Crystal, Symmetry, System, Method, Remark, Result
monoclinic hafnium dioxide, "P2₁/c, no. 14", "niobium–oxygen complex (Nb(Hf)–Oᵢ), charge 0, spin 1/2, about C1 symmetry, nucleus: O with 3 Hf at 2.05 to 2.10 Å, 4.4 Å from the atom with the most spin", HSE06, this charge is never the stable one, ¹⁷O A_iso -5.10 MHz; ¹⁷O anisotropic hfi parameter (A∥ − a)/2 -2.94 MHz; N↑ − N↓ in the atom's Voronoi cell 0.016 electrons; net s-electron spin within the atom's projector augmented-wave sphere 0.001 electrons; p-projected spin magnetization within the atom's PAW sphere 0.014 electrons
HZO (HfZrO₄), "Pc, no. 7", "strontium–tungsten complex (Sr(Hf)–W(Hf)), polar orthorhombic phase, Hf and Zr in alternate (001) planes, charge -2, spin 1, about C1 symmetry, nucleus: O with 2 Zr at 2.08 to 2.35 Å, 1 W at 2.12 Å and 1 Hf at 2.21 Å, 2.12 Å from the atom with the most spin", HSE06, -, ¹⁷O A_iso 0.83 MHz; ¹⁷O anisotropic hfi parameter (A∥ − a)/2 2.28 MHz; ¹⁷O NQCC -2.86 MHz; quadrupole asymmetry parameter 0.58; N↑ − N↓ in the atom's Voronoi cell 0.045 electrons; p-projected spin magnetization within the atom's PAW sphere 0.007 electrons
theta-aluminium oxide, -, "hafnium–vacancy complex (Hf(Al)–V(O)), charge 0, spin 1/2, on the Al site with 6 O at a mean 1.93 Å and the O site with 3 Al at a mean 1.79 Å, about Cs symmetry, nucleus: O with 3 Al at 1.79 to 2.03 Å and 1 Hf at 2.15 Å, 2.15 Å from the atom with the most spin, mean of 2 alike", DD-PBE0 on HSE06 geometries, -, ¹⁷O A_iso -0.76 MHz; ¹⁷O anisotropic hfi parameter (A∥ − a)/2 -2.19 MHz; ¹⁷O NQCC -1.32 MHz; N↑ − N↓ in the atom's Voronoi cell 0.029 electrons
hafnon (hafnium orthosilicate), -, "phosphorus–yttrium complex (P(Si)–Y(Hf)), charge -1, spin 1/2, about C1 symmetry, nucleus: O with 1 P at 1.58 Å, 1 Hf at 2.24 Å and 1 Y at 2.32 Å, 1.58 Å from the atom with the most spin", HSE06, this charge is never the stable one, ¹⁷O A_iso -8.24 MHz; ¹⁷O anisotropic hfi parameter (A∥ − a)/2 -3.29 MHz; ¹⁷O NQCC -5.64 MHz; quadrupole asymmetry parameter 0.33; N↑ − N↓ in the atom's Voronoi cell 0.017 electrons; net s-electron spin within the atom's projector augmented-wave sphere 0.001 electrons